Calculated properties

We ran derived from a search for surface states (r²SCAN+rVV10) on AsS₃Tl₃ (#160) and found that its semilocal Eg(surface)/Eg(bulk) is 100 %.